First-principles data

HSE06 on r2SCAN geometries gives an O atom (bonded to 1 In, 1 Ga and 1 Zn; 2.94 Å from the defect) at an O vacancy holding one H (charge +1; as H on metal; the missing O was bonded to 2 In, 1 Ga and 1 Zn; nearest metals Ga at 1.7 Å, In at 2.4 Å, Zn at 2.6 Å, In at 2.8 Å and Zn at 3.2 Å) in a-InGaZnO$_4$ (remark: such values missed their lab check; a learned potential made the glass) an oxygen-17 quadrupolar coupling C_Q of 6.01 MHz.

r2SCAN + transition-state theory with a kT/h prefactor predicts that a regular O atom near the interface of amorphous Al2O3 on amorphous InGaZnO4 (6.6 Å into the amorphous InGaZnO4 from interface 2, total charge +1, reaction: O-H → H on another O, sought towards the channel's middle) (remark: one path at one site in one model; may include a change elsewhere in the stack; not checked against measurements) has a log10(k$_f$/s⁻¹) with zero-point energy correction at 125 °C of -1.0 and a log10(k$_f$/s⁻¹) with zero-point energy correction at 400 °C of 4.9.

optB88-vdW//rev-vdW-DF2 predicts that the reaction Ru(dmbd)(CO)3* → Ru(CH3C(CH)C(CH2)CH3)(CO)3* + H* on Ru/Si-terminated CsCl-type RuSi(110) (dmbd: 2,3-dimethylbutadiene) (remark: the same calculation in rev-vdW-DF2 missed its lab check; the barrier may be too low, as DFT didn't follow the whole path) has a forward activation barrier from the adsorbed reactant of 1.11 eV and a transition-state energy referenced to the vapour-phase reactant of 0.22 eV.

r2SCAN+rVV10 predicts that the reaction HfCp(OMe)3 → Hf(C5H5)(OMe)2* + OMe* (HfCp(OMe)3 = (cyclopentadienyl)trimethoxohafnium) on pristine (100) surface of TiN (simulation cell cross-section 1.16 nm²) (remark: crowded by its periodic images) has a d$_{TS}$(Hf–O) of the bond cleaved in the reaction of 3.32 Å, a lower limit of the transition-state imaginary frequency of 138 1/cm and a zero-point vibrational energy (ZPVE) correction to the transition-state energy vs separated reactants of 0.03 eV.

transition-state theory on ωB97M-V//r2SCAN+rVV10 predicts that the reaction [C11H19O2]* + HfCp(NMe2)3 → NMe2* + [C11H19O2]Hf(C5H5)(NMe2)2* (HfCp(NMe2)3 = (cyclopentadienyl)tris(dimethylamido)hafnium) at a full inhibitor layer of 2,2,6,6-tetramethyl-3,5-heptanedione (enol) (bound by Hthd + OH* → C11H19O2* + H2O; 1.7 per nm²), less one molecule per cell, on amorphous HfO2 with 6.7 OH per nm² (1.19 nm² cell, gas at 10 Pa) (remark: not checked against measurements; a product has no bond to the surface, and might desorb; from a constrained structure, not a true saddle; one patch of a glass that a learned potential made; with estimated vibrations) has a lg(r$_{net}$ / s⁻¹) per site, competing pathways excluded, T = 150 °C of -21.2, a lg(r$_{net}$ / s⁻¹) per site, competing pathways excluded, T = 250 °C of -17.9 and a lg(r$_{net}$ / s⁻¹) per site, competing pathways excluded, T = 350 °C of -15.7.

HSE06 predicts that Ge_Ga defect in a free-standing GaTe monolayer (remark: a lower bound, as the guest's own compounds aren't counted; not checked against measurements) has an E$_f$ (q = 0, Ga-rich, μ_Ge = μ(diamond-structure Ge)) of 1.66 eV and an E$_f$ (q = 0, Te-rich, μ_Ge = μ(diamond-structure Ge)) of 0.73 eV.

r2SCAN gives a Zn atom (bonded to 4 O; 3.66 Å from the defect) at an O vacancy holding two H (charge +2; as one H on metal and a hydroxyl; the missing O was bonded to 1 In and 3 Zn; nearest metals Zn at 1.9 Å, Zn at 1.9 Å, In at 2.4 Å, Zn at 2.5 Å and Zn at 3.0 Å) in amorphous In-Zn oxide (In:Zn = 1:3) (remark: such values missed their lab check; a learned potential made the glass) a C_Q(⁶⁷Zn) of 20.1 MHz and an EFG tensor asymmetry of 0.67.

HSE06 ΔSCF gives a Zr atom (bonded to 6 O at 1.97 to 2.38 Å; 2.8 Å into the amorphous ZrO2 from the interface) in a stack of all-amorphous ZrO$_2$-on-SiO$_2$ stack (remark: atoms' shifts narrowly missed their lab check; one small model of the interface) a Zr 3d binding energy shift relative to the average inside the amorphous ZrO$_2$ of 0.21 eV.

optB88-vdW//rev-vdW-DF2 predicts that AlH(CH$_3$)F* on γ-TiAl(110) with Al termination (remark: the same calculation in rev-vdW-DF2 missed its lab check) has an adsorption energy, with more negative values meaning stronger binding of -1.81 eV and a formation energy relative to Al(s), CH$_4$(g), HF(g) and H$_2$(g) of -2.32 eV.

PBEsol on r2SCAN+rVV10 geometries gives Ca-alloyed RP Sr$_2$TiO$_4$ (4 Sr → Ca per 4 f.u.) (lowest arrangement found, stress-free, space group P-421m, the ideal Ruddlesden-Popper cell's axes a ≤ b) (remark: not checked against measurements) a mean Z*$_{aa}$(Ca) of 2.31 e, an avg. Ca Born effective charge (BEC, bb component) of 2.31 e, a mean cc component of the Born effective charge tensor of Ca of 2.66 e, a mean Z*$_{aa}$(Sr) of 2.39 e, an avg. Sr Born effective charge (BEC, bb component) of 2.39 e and a mean cc component of the Born effective charge tensor of Sr of 2.71 e.

r2SCAN+rVV10 gives an unsupported (001) slab of rutile TiO$_2$ (space group P42/mnm) containing 10 cation layers ((2×2) surface cell of 84 Å², 2 H$_2$O adsorbed per side) (remark: not checked against measurements; these methods wrongly put other TiO2 phases below rutile) an excess energy over bulk rutile (space group P42/mnm) and isolated H$_2$O at 0 K of 295.3 meV per cation.

r2SCAN predicts that a Ga atom (neighbours O at 1.80, 1.80, 1.87 and 1.88 Å; nearest metal Ga at 2.86 Å; 2.11 Å from the defect) at an O vacancy (charge +1; the missing O was bonded to 3 Ga; nearest metals Ga at 1.8 Å, Ga at 2.1 Å, Ga at 3.0 Å, Ga at 3.2 Å and Ga at 3.3 Å) in a-Ga$_2$O$_3$ (remark: not checked against measurements; a learned potential made the glass; this method's Ga and In couplings were 30 to 70% too small in two measured radicals; the isotropic part lacks core polarization; this form is never the stable one in HSE06) has a ⁶⁹Ga isotropic hyperfine coupling constant of 11.9 MHz, a smallest-magnitude ⁶⁹Ga A-tensor principal value of 5.6 MHz, an intermediate-magnitude principal component of the gallium-69 hyperfine interaction of 7.6 MHz and a largest-magnitude principal component of the gallium-69 hyperfine interaction of 22.6 MHz.

rev-vdW-DF2 gives the reaction CH2CH* → CH2C* + H* on Si-terminated IrSi(011) (axes b < a < c) (remark: this method missed its lab check) a forward activation barrier from the adsorbed reactant of 1.34 eV.

r2SCAN+rVV10//rev-vdW-DF2 predicts that the reaction cyclo[CCHCHCHCH]* → cyclo[CCCHCHCH]* + H* on Al/Sc-terminated Al3Sc(111) precovered with 13.8 Al per nm² (cell cross-section 1.16 nm^2) (remark: the same calculation in rev-vdW-DF2 missed its lab check on clean surfaces' barriers; the surface itself rearranges; an adsorbed state may be short-lived) has an activation barrier for the back reaction starting from separately adsorbed products of 0.84 eV.

B2GP-PLYP-D3(BJ)//ωB97X-D3(BJ) gives the gas-phase dissociative electron attachment e⁻ + CBrI3 → CI3 + Br⁻ (remark: not checked against measurements) a thermodynamic threshold energy at 0 K of -1.03 eV.

RPBE//r2SCAN+rVV10 gives the etch step (*N)2(*NH)Si(OCH3) + H2O(g) → (*N)2Si(OCH3)(OH)···*NH2 (H2O adding across the Si-N back bond (to *NH)) on (0001) surface of β-Si$_3$N$_4$ terminated by NH$_2$ (6.0 nm⁻²) and NH (6.0 nm⁻²) (supercell cross-section 1.50 nm²) (remark: not checked against measurements) a reactant adsorption energy (negative if bound) of -0.13 eV and a product energy minus the sum of the isolated reactant energies of 1.56 eV.

r2SCAN ΔSCF on r2SCAN+rVV10 geometries predicts that a C atom (in C6H18N3Ti; bonded to 3 H and N; one of 6 alike) of the adsorbed product of the step Ti(NMe2)4 → Ti(NMe2)3* + NMe2* on adsorbate-free Cu (111) facet (at a coverage of 1.14/nm²) (remark: not checked against measurements; the product may have lower forms) has a ΔE$_B$(C 1s) vs. gas-phase Ti[N(CH3)2]4 (C bonded to 3 H and N) after adding Φ of the adsorbate-free surface to the Fermi-referenced E$_B$ of -0.49 eV, an initial-state part of the C 1s shift (relative to C bonded to 3 H and N in gaseous Ti(NMe2)4, after adding the adsorbate-free surface's work function) of 1.51 eV and a final-state (screening) part of the C 1s shift (relative to C bonded to 3 H and N in gaseous Ti(NMe2)4, after adding the adsorbate-free surface's work function) of -2.00 eV.

HSE06 on r2SCAN geometries gives an O atom (bonded to 4 Zn; 3.40 Å from the defect) at interstitial H (charge -1; as a hydroxyl; nearest metals Zn at 2.4 Å, Zn at 2.5 Å, Zn at 2.5 Å, Zn at 2.6 Å and Zn at 2.7 Å) in a-InZnO (In:Zn = 1:5) (remark: such values missed their lab check; a learned potential made the glass; metals trap two of the electrons, and in HSE06 such forms are almost never as stable as charge +1; includes a lasting rearrangement of the glass) an oxygen-17 quadrupolar coupling C_Q of -2.12 MHz.

r2SCAN gives wurtzite AlN with Gd on 33.3% of the cation sites ((0001) film at 0% biaxial strain, one quasi-random Al32Gd16N48 cell, uniform polarization reversal through the layered hexagonal structure) (remark: not checked against measurements) an activation barrier for ferroelectric switching of 368.5 meV per formula unit and an energy offset of the reversed-polarization state from the starting state, without dopant migration of 2.5 meV per formula unit.

scalar-relativistic r2SCAN predicts that a two-atom system of uncharged Ar and Rh in free space (zero of energy at infinitely separated atoms, lowest electronic state obtained) (remark: not checked against measurements) has a pair potential V(r) at r = 2 Å of 1.172 eV, a pair potential V(r) at r = 2.2 Å of 0.504 eV, a pair potential V(r) at r = 2.4 Å of 0.328 eV, a pair potential V(r) at r = 2.6 Å of 0.135 eV, a pair potential V(r) at r = 2.8 Å of 0.042 eV and a pair potential V(r) at r = 3 Å of 0.003 eV.

rev-vdW-DF2//r2SCAN+rVV10 predicts that the reaction butanal → C4H7O* + H* (by C-H scission) on bare (111) face of platinum (simulation cell cross-section 1.07 nm²) (remark: r2SCAN+rVV10 missed its lab check on barriers; its electronic state is in doubt) has an activation barrier from the adsorbed state of 0.11 eV and an E$_{TS}$ − E(separated reactants) of -0.53 eV.

r2SCAN predicts that Rh (Fm$\bar{3}$m) (equitriaxial tensile stress state) (remark: run without spin, though a magnetic state lies lower at the highest stress; past the first instability in r2SCAN) has a hydrostatic stress σ$_h$ (tension positive) at 10% average linear strain of 37.7 GPa, a hydrostatic stress σ$_h$ (tension positive) at 12% average linear strain of 38.7 GPa, a hydrostatic stress σ$_h$ (tension positive) at 14% average linear strain of 38.7 GPa, a hydrostatic stress σ$_h$ (tension positive) at 16% average linear strain of 37.9 GPa and a hydrostatic stress σ$_h$ (tension positive) at 18% average linear strain of 36.7 GPa.

RPBE on r2SCAN geometries predicts that an added Mo atom in a-Ta$_{50}$C$_{25}$N$_{25}$ (relaxation started from the biggest holes in the network, averaged over sites) (remark: not checked against measurements; a learned potential made the glass; the glass settled further at some sites) has a formation energy in the Mo-rich limit (bulk Mo reference) of 0.31 eV.

harmonic transition-state theory on RPBE//rev-vdW-DF2 predicts that the reaction SiCl3F* → SiCl2F* + Cl* on Ni-terminated δ-Ni2Si(100) (axes b < a < c) has a base-10 logarithm of the per-site reverse rate constant in s⁻¹ at 300 °C and unit coverages of 0.1 and a log10 of the probability of reaction per surface impingement from the gas at 300 °C of -9.4.